## Al8ScLa7O24 (Pm-3m)
DFT (r2SCAN) results
Al 3p orbital occupancy per atom: 0.6
barycentre of the filled part of the Al 3p band referenced to the valence band edge Ev: -4.10 eV
O 2p orbital occupancy per atom: 5.0
barycentre of the filled part of the O 2p band referenced to the valence band edge Ev: -2.32 eV